DFT results

Q: What does r2SCAN give for a (112̄0)-oriented surface of KRhF₆ in R3̄ (7.5 Å film)?
A: The surface energy is 0.12 J m-2.

Q: What does PBEsol give for the (10-10) surface of TaV2 in P63/mmc (4.4 Å film)?
A: The surface energy is 3.08 J m-2.

Task: estimate the LDA result for the (010) surface of Ag2CdSiSSe3 in Cm (4.1 Å film) (remark: doubtful: it includes the strain energy of another functional's geometry).
Answer: surface energy 0.49 J m-2

Q: What does HSE06 give for a (101)-oriented surface of Ir₂PdGa₃ in P4/mmm (5.6 Å film) (remark: doubtful: it includes the strain energy of another functional's geometry)?
A: The surface energy is 1.85 J m-2.

Task: estimate the r2SCAN+D3(BJ)-ATM result for a (001)-oriented surface of ScCu₂Si in Cmcm (6.3 Å film) (remark: doubtful: it includes the strain energy of another functional's geometry).
Answer: surface energy 2.06 J m-2

Q: What does LDA give for the (100) surface of Sc3Zn7Ga2 in C2/m (4.2 Å film) (remark: doubtful: it includes the strain energy of another functional's geometry)?
A: The surface energy is 1.58 J m-2.

Task: estimate the PBEsol result for a (101̄0)-oriented surface of Cd₃SSeTe in P6₃mc (11.3 Å film).
Answer: surface energy 0.24 J m-2

Task: estimate the LDA result for a (101̄1)-oriented surface of trigonal dilithium hexafluorozirconate (9.5 Å film) (remark: doubtful: it includes the strain energy of another functional's geometry).
Answer: surface energy 0.62 J m-2